1. VSbO4 (space group I41md): r2SCAN shifted to the HSE06 gap long-wavelength refractive index 2.23, high-frequency dielectric constant ε<sub>∞</sub> 4.99, n(589 nm) 2.53, long-wavelength refractive-index anisotropy 0.041, birefringence Δn at 589 nm 0.152, E<sub>onset</sub> (direct absorption, α = 1/μm) 2.31 eV
2. ScZrRu<sub>2</sub> (space group Fm-3m): r2SCAN R(450 nm) 45 %, R(550 nm) 49 %, R(633 nm) 51 %, R(650 nm) 52 %